First-principles data

At the LDA level, wurtzite CuCl (P63mc) (-1.6% uniaxial strain along [1-100]) (remark: doubtful: it includes the strain energy of another functional's geometry) shows an E_strained − E_unstrained of -2.419 meV/atom.